the study of a defect (r²SCAN+rVV10, against HSE06's band edges) gives the Ti_Mg defect in Mg3Se2S in Cc, monoclinic a ΔH_f of the defect at E_F = E_VBM + E_g/2 in its most favorable growth limit of 1.12 eV.
r2SCAN predicts that the (170) face of Ca-Rh-Sn compound CaRhSn2 in Cmcm, orthorhombic has a workfunction of 3.39 eV.